Calculated properties

Compound & Space group & Case & Method & Result \\
\hline
h-BN & P63/mmc & Mg on B's site next to O on N's site, at the measured lattice, charge -1, spin 1/2, about Cs symmetry & r²SCAN on HSE06 geometries & net spin magnetization summed over all B sites 0.63 electrons; net spin magnetization summed over all Mg sites 0.16 electrons; net spin magnetization summed over all N sites 0.17 electrons; net spin magnetization summed over all O sites 0.04 electrons \\
3C-SiC & F-43m & B on C's site next to N on C's site, 3C polytype, charge +1, spin 1/2, about Cs symmetry & HSE & net spin magnetization summed over all B sites 0.32 electrons; net spin magnetization summed over all C sites 0.47 electrons; net spin magnetization summed over all N sites 0.00 electrons; net spin magnetization summed over all Si sites 0.20 electrons \\